At the r2SCAN+rVV10, averaged at 300 K level, Be1 F5 Tl1 (#82) shows a ⟨mh*⟩ of 2.49 m0.
At the r2SCAN+rVV10, averaged at 300 K level, As2 Cd1 O8 Th1 (#119) shows a ⟨mh*⟩ of 3.40 m0.